Calculated properties

We ran DFT (PBEsol) on Na4BaO3 in P-6m2 and found that its ρ is 3.65 g/cm3. We ran HSE06 hybrid DFT on double perovskite Sr2AlSbO6 and found that its computed direct band gap is 4.10 eV. We ran r2SCAN meta-GGA on trigonal palladium rhodium telluride (PdRhTe2) in P-3m1 and found that its formation energy is -0.4 eV atom⁻¹. We ran VASP (PBEsol with hybrid band edges) on 4H-SiC, doped with 10^19 cm⁻³ Al, grown at 1600 °C with anion share 0.9 and 10^−4 bar of hydrogen, annealed at 1250 °C (remark: hydrogen from H2 or its compound with the anion, whichever gives it the lower chemical potential) and found that its decimal logarithm of the hole number density per cubic centimetre is 16.63, its log₁₀ of the concentration of compensating charges in cm⁻³ is 15.59, its log10 of the solubility limit in cm⁻³ is 19.44 and its dopant chemical potential relative to saturation is -0.280 eV. When MoS2: monolayer MoS2 with 1 C added and 2 S removed, structure 639be9 is calculated with our DFT code (PBEsol), the E − E_initial is -1.17 eV. When MgO: MgO with 2 B, 1 C and 1 O added, and 2 Mg removed, in charge state +1, structure 666b25 is calculated with our DFT code (PBEsol), the E − E_initial is -0.22 eV. When orthorhombic beryllium indium fluoride (BeInF3) in Pnma is calculated with r2SCAN+rVV10, the ρ is 4.14 g/cm3 and the cohesive energy per atom is 4.67 eV atom⁻¹. We ran HSE06 hybrid DFT on TlBi(PO4)2 in C2/m and found that its computed direct band gap is 4.11 eV. We ran HSE06 hybrid DFT on cubic barium dysprosium bismuth oxide (Ba2DyBiO6) in Fm-3m (remark: 4f levels left out) and found that its computed VBM–CBM gap is 3.9 eV. When Hg–O in Al12Ga24N36 is calculated with VASP (PBE+U), the barrier to non-radiative hole capture is 0.0246 eV, the energy of the luminescence band is 3.17 eV and the rate coefficient for radiative electron capture is 3.67 10⁻¹³ cm³/s. We ran r2SCAN meta-GGA on orthorhombic radium nickel boride (RaNi12B6) in Cmc2_1 and found that its cell volume per atom is 11 Å³ per atom. We ran r2SCAN meta-GGA on monoclinic vanadium gold aluminum carbide (V2Au6AlC) in P2/m and found that its formation energy is -0.3 eV atom⁻¹. We ran HSE06 hybrid DFT on B1 BaSe and found that its computed VBM–CBM gap is 2.8 eV. Measurements on BaSe (Fm-3m) find a band gap of 3.7 eV. When hexagonal lanthanum copper gallium sulfide (La3CuGaS7) in P6_3 is calculated with r2SCAN meta-GGA, the total magnetic moment per atom is 0.0 μB per atom. When the (010) facet of orthorhombic uranium iron silicide (U3Fe2Si7) in Cmmm is calculated with r2SCAN meta-GGA, the surface energy per unit area is 1.7 J/m2. We ran band alignment (HSE06, as a correction to r2SCAN+rVV10) on the (001) facet of monoclinic Zn2P2SeS5 in C2/m (against: water) and found that its energy difference E_C − E(H⁺/H₂) at pH 7 (HSE06, vacuum scale) is 0.58 eV, its OER driving force of photogenerated holes at pH 7 from HSE06 is 1.26 eV and its limiting overpotential available for splitting neutral water on the most stable crystal face at the HSE06 level is 0.58 eV. We ran DFT (PBE) on the (111) facet of cubic Pt2Ga intermetallic in Fm-3m and found that its work function is 5.2 eV. When the (211) facet of orthorhombic cobalt nickel boride (CoNi3B4) in Amm2 is calculated with learned potential, on a structure that it relaxed and DFT didn't, the MLIP adsorption energy E_ads of H at the MLIP-relaxed geometry is -0.39 eV, the MLIP adsorption energy of OH (MLIP-relaxed structure) is -0.80 eV and the ΔE_H* − ΔE_OH* (ML potential, structure optimized with the same potential) is 0.41 eV. When hexagonal thorium iridium germanide (ThIr3Ge2) in P6/mmm is calculated with r2SCAN+rVV10, the ρ is 15.23 g/cm3, the formation energy ΔE_cp relative to the most competing phases is 57 meV per atom, the cohesive energy per atom is 6.90 eV atom⁻¹ and the density of states at the Fermi level is 0.29 per eV per atom. We ran r2SCAN+rVV10 on tetragonal ThGeSe in I4/mmm and found that its formation energy is -1.5 eV atom⁻¹. We ran r2SCAN meta-GGA on the (110) facet of tetragonal zirconium telluride (Zr3Te) in I-4 and found that its surface energy per unit area is 1.3 J/m2. We ran r2SCAN meta-GGA on hexagonal ordered Hg0.75Zn0.25 in P6_3/m and found that its cell volume per atom is 23 Å³ per atom. We ran r2SCAN meta-GGA on D022-MgAl3 in I4/mmm and found that its cell volume per atom is 17 Å³ per atom. We ran r2SCAN meta-GGA on Pt4Pb2Si in I4/mmm and found that its total magnetic moment per atom is 0.0 μB per atom.